Simulation summary

| formula | symmetry | case | functional | remark | result | expt. |
|---|---|---|---|---|---|---|
| Nb<sub>2</sub>Na<sub>2</sub>Se<sub>3</sub>S | No. 156 | (11-20) face, slab thickness = 5.2 Å | r²SCAN | - | computed band gap 0.3 eV | - |
| hexagonal GST147 | No. 164 | Lu dopant on a Sb site (site 1 of 2), substituted fraction x = 1/12 | HISS+SOC | - | computed maximum gap around the Fermi energy 0.308 eV; computed occupied-unoccupied gap 0.308 eV | GeSb4Te7 (amorphous): optical gap 0.5 eV (film, optical transmission) |
| VGe<sub>2</sub> (vanadium digermanide) | No. 180 | (11-20) face, slab thickness = 6.3 Å | HSE | doubtful: it includes the strain energy of another functional's geometry | surface formation energy 1.4 J m⁻² | - |
| Co<sub>8</sub>Fe<sub>3</sub>Ru<sub>3</sub>Ni<sub>2</sub> intermetallic | No. 42 | - | GGA-PBEsol | - | density 10.11 g/cm³; average nearest-neighbor distance 2.463 Å; lattice parameter a 7.039 Å; unit-cell edge length b 7.041 Å; c-axis length 14.04 Å; average distance between Fe and its 12 nearest neighbours 2.482 Å | - |
| PdNi<sub>5</sub> intermetallic | No. 187 | - | vdW-DF-C09 | - | net magnetic moment μ 0.6 Bohr magnetons per atom | - |
| RuB2 | Pmmn | Be substituting for Ru, 1 in 8 | r²SCAN | - | lattice parameter a 2.837 Å; unit-cell edge length b 4.625 Å; c-axis length 4.016 Å; ⟨d<sub>NN</sub>⟩ (dopant site, 8-fold coordination) 2.143 Å; change in cell volume per atom -2.001 % | - |
| barium strontium silicide BaSrSi | No. 62 | (100) face, slab thickness = 12.6 Å | r2SCAN+SOC | - | electron affinity (EA) 1.5 eV | - |
| Ba2PoMnO6 | Fm-3m | - | GGA-PBEsol | not the ground state | conduction-band effective mass 0.33 mₑ | - |
| β-Ti3Au | Pm-3n | Pt substituting for Ti, 1 in 24 | vdW-DF | doubtful: it includes the strain energy of another functional's geometry | energy of substitution -1.1 eV | - |
| Sc<sub>3</sub>YC<sub>2</sub>S<sub>2</sub> | No. 156 | neutral Sc monovacancy (site 3 of 3), supercell size: 32 atoms, reference: pure elements | SevenNet-0+D3(BJ) (machine-learned potential) | - | ΔE<sub>f</sub> 6.4 eV | - |
| Ta<sub>3</sub>Ru<sub>4</sub>Cu intermetallic | No. 47 | neutral B interstitial defect, supercell size: 32 atoms | BEEF-vdW | - | mean density of states in a window of roughly ±0.4 eV centred on E<sub>F</sub> 0.557 states/eV per atom | - |
| tetragonal strontium hafnium oxide | No. 140 | K dopant on a Sr site, substituted fraction x = 1/6 | r²SCAN | doubtful: the cell, or its vacuum, may be too small for this result | ⟨d<sub>NN</sub>⟩ (dopant site, 8-fold coordination) 2.847 Å | - |
| gold gallium selenide AuGa<sub>2</sub>Se<sub>4</sub> | No. 111 | Ge dopant on a Ga site, substituted fraction x = 1/8 | r²SCAN | - | energy of substitution 0.8 eV | - |
| LaFe intermetallic | No. 194 | neutral Fe monovacancy (site 1 of 2), supercell size: 32 atoms | r²SCAN | - | mean density of states in a window of roughly ±0.4 eV centred on E<sub>F</sub> 0.947 states/eV per atom; spin polarisation of the electronic states near the Fermi level -17.57 %; net spin magnetisation per cell 19.64 μB; largest single-site spin moment (m<sub>max</sub>) 2.136 μB | - |
| Si<sub>5</sub>CGe<sub>4</sub> | No. 8 | (010) face, slab thickness = 7.5 Å | LDA | doubtful: it includes the strain energy of another functional's geometry | surface formation energy 1.2 J m⁻² | - |
| RhPt2B | Pmmn | neutral Pt vacancy, 32-atom cell | GGA-PBEsol | - | mean density of states in a window of roughly ±0.4 eV centred on E<sub>F</sub> 0.705 states/eV per atom | - |